Simulation summary

DFT-PBEsol run on PdAu2Sn (P3m1), at 8 GPa (remark: doubtful) finished: mean Fermi velocity = 7.409 10⁵ m/s
revPBE run on CoTi (Pm-3m), at 6 GPa (remark: doubtful) finished: mean Fermi velocity = 3.034 10⁵ m/s
PBE+D3(BJ) run on 1T-PtSe2 (remark: doubtful) finished: mean Fermi velocity = 4.274 10⁵ m/s
DFT-PBEsol run on TiMoN2 (P-3m1), +1.5% biaxial strain in the (0001) plane, other dimensions held finished: mean Fermi velocity = 3.326 10⁵ m/s, energy relative to the unstrained cell = 9.486 meV/atom, mean in-plane stress, positive in tension = 10.60 GPa
WC run on orthorhombic Cu1 Hf2 Ni1 (Amm2), (010) biaxial strain, ε = +0.8% finished: mean Fermi velocity = 2.147 10⁵ m/s, energy relative to the unstrained cell = 1.587 meV/atom, mean in-plane stress, positive in tension = 1.675 GPa
WC run on alpha-Ta2C (P-3m1), -1% biaxial strain in the (0001) plane (remark: doubtful) finished: mean Fermi velocity = 3.985 10⁵ m/s
PBE+D3(BJ) run on simple cubic Sn finished: mean Fermi velocity = 13.45 10⁵ m/s
DFT-PBE run on tetragonal Ge2 Si1 (I4/mmm) finished: mean Fermi velocity = 11.19 10⁵ m/s, energy relative to the P3m1 structure = 388.8 meV/atom
DFT-PBEsol run on fluorite HfH2 (Fm-3m) finished: mean Fermi velocity = 2.858 10⁵ m/s
DFT-PBEsol run on orthorhombic Mo1 W2 (Fmmm) (remark: doubtful) finished: mean Fermi velocity = 7.861 10⁵ m/s, resistivity times mean free path, ρλ (mean over directions) = 7.409 10⁻¹⁶ Ω m²
DFT-PBEsol run on hexagonal Pd1 Se1 (P6_3/mmc), ε_[0001] = +2%, uniaxial finished: mean Fermi velocity = 4.547 10⁵ m/s, energy relative to the unstrained cell = 2.142 meV/atom, uniaxial stress, positive in tension = 1.964 GPa
DFT (LDA) run on B2 TiCu (Pm-3m) finished: mean Fermi velocity = 2.410 10⁵ m/s, largest spin moment on one atom = 0.481 μB